Task: estimate the r²SCAN + Landauer transport result for F at the Σ3(112)[1-10] symmetric tilt GB in fcc Al (substituting for Al, 5.12 solute atoms per nm²) (remark: this method missed its lab check on pure metals' clean boundaries; the solute changed the boundary's structure; may not be converged).
Answer: solute-induced increase in specific grain boundary resistance 0.381 fΩ m², resistance-area product 0.720 fΩ m², average electron reflection coefficient 50.4 % and specific Landauer conductance (per unit area) 0.7004 ×10¹⁵ S/m²

Task: estimate the PBEsol + Landauer transport result for F solute at the Σ = 27 (115)[1-10] symmetrical tilt boundary in face-centred cubic Cu (substituting for Cu, 1.0 solute atoms per nm²) (remark: the same calculation in r2SCAN missed its lab check on pure metals' clean boundaries; may depend on the cell's size; may not be converged; the boundary changed form in its last relaxation).
Answer: solute-induced increase in specific grain boundary resistance 0.084 fΩ m², resistance-area product 0.206 fΩ m², average electron reflection coefficient 18.9 % and specific Landauer conductance (per unit area) 0.9186 ×10¹⁵ S/m²

Q: What does PBEsol + Landauer transport give for S substituting for Al at the Σ5 (310)[001] symmetric tilt grain boundary in θ-CuAl2 (2.2 solute atoms per nm²) (remark: the same calculation in r2SCAN missed its lab check on pure metals' clean boundaries; may include another fault beside the boundary; may not be converged)?
A: The solute-induced increase in specific grain boundary resistance is 0.336 fΩ m², the resistance-area product is 0.783 fΩ m², the average electron reflection coefficient is 42.8 % and the specific Landauer conductance (per unit area) is 0.5465 ×10¹⁵ S/m².

Task: estimate the r²SCAN + Landauer transport result for Co at the (21-31) twin boundary in hcp Ru (substituting for Ru, 1.07 solute atoms per nm²) (remark: this method missed its lab check on pure metals' clean boundaries; what a magnetic solute adds depends strongly on the functional; the functionals differ on the solute's moment; may not be converged).
Answer: solute-induced increase in specific grain boundary resistance 0.013 fΩ m², resistance-area product 0.780 fΩ m², average electron reflection coefficient 54.2 % and specific Landauer conductance (per unit area) 0.6950 ×10¹⁵ S/m²

Q: What does r²SCAN + Landauer transport give for Ru_Co at the Σ3 (112)[1-10] STGB in fluorite-type CoSi2 (2.89 solute atoms per nm²) (remark: this method missed its lab check on pure metals' clean boundaries; may not be converged)?
A: The solute-induced increase in specific grain boundary resistance is 0.16 fΩ m², the resistance-area product is 1.87 fΩ m², the average electron reflection coefficient is 60.3 % and the specific Landauer conductance (per unit area) is 0.3227 ×10¹⁵ S/m².

Q: What does LAK + Landauer transport give for W at the Σ7 (321)[-111] symmetric tilt grain boundary in fcc Rh (substituting for Rh, 1.23 solute atoms per nm²) (remark: the same calculation in r2SCAN missed its lab check on pure metals' clean boundaries; the solute hardly binds there; the solute's site lies off the boundary plane; may not be converged)?
A: The solute-induced increase in specific grain boundary resistance is 0.047 fΩ m², the resistance-area product is 0.541 fΩ m², the average electron reflection coefficient is 55.8 % and the specific Landauer conductance (per unit area) is 1.030 ×10¹⁵ S/m².

Task: estimate the LAK + Landauer transport result for P substituting for Si at the (101) twin boundary in MnP-type NiSi (0.99 solute atoms per nm²) (remark: the same calculation in r2SCAN missed its lab check on pure metals' clean boundaries; a lower structure may exist; may not be converged).
Answer: solute-induced increase in specific grain boundary resistance -0.030 fΩ m², resistance-area product 1.72 fΩ m², average electron reflection coefficient 51.5 % and specific Landauer conductance (per unit area) 0.2997 ×10¹⁵ S/m²

Q: What does PBEsol + Landauer transport give for Sc at the Σ11(332)[1-10] STGB in bcc Mo (substituting for Mo, 4.3 solute atoms per nm²) (remark: the same calculation in r2SCAN missed its lab check on pure metals' clean boundaries; may not be converged)?
A: The solute-induced increase in specific grain boundary resistance is -0.008 fΩ m², the resistance-area product is 0.878 fΩ m², the average electron reflection coefficient is 52.2 % and the specific Landauer conductance (per unit area) is 0.5952 ×10¹⁵ S/m².

Task: estimate the PBEsol+SOC + Landauer transport result for Al at the Σ5 (210)[001] symmetric tilt grain boundary in bcc W (substituting for W, 1.11 solute atoms per nm²) (remark: the same calculation in r2SCAN missed its lab check on pure metals' clean boundaries; may not be converged).
Answer: solute-induced increase in specific grain boundary resistance 0.080 fΩ m², resistance-area product 1.67 fΩ m², average electron reflection coefficient 56.9 % and specific Landauer conductance (per unit area) 0.3412 ×10¹⁵ S/m²

Task: estimate the r²SCAN + Landauer transport result for Zn substituting for Al at the Σ5 (310)[001] symmetric tilt grain boundary in L12 Al3Sc (0.95 solute atoms per nm²) (remark: this method missed its lab check on pure metals' clean boundaries; may not be converged).
Answer: solute-induced increase in specific grain boundary resistance 0.010 fΩ m², resistance-area product 1.80 fΩ m², average electron reflection coefficient 51.0 % and specific Landauer conductance (per unit area) 0.2837 ×10¹⁵ S/m²

Q: What does r²SCAN + Landauer transport give for Co on the Ti sublattice at the (101) twin in C54 TiSi2 (2.49 solute atoms per nm², with a the shortest axis and c the longest) (remark: this method missed its lab check on pure metals' clean boundaries; may not be converged)?
A: The solute-induced increase in specific grain boundary resistance is 1.57 fΩ m², the resistance-area product is 2.55 fΩ m², the average electron reflection coefficient is 62.2 % and the specific Landauer conductance (per unit area) is 0.2435 ×10¹⁵ S/m².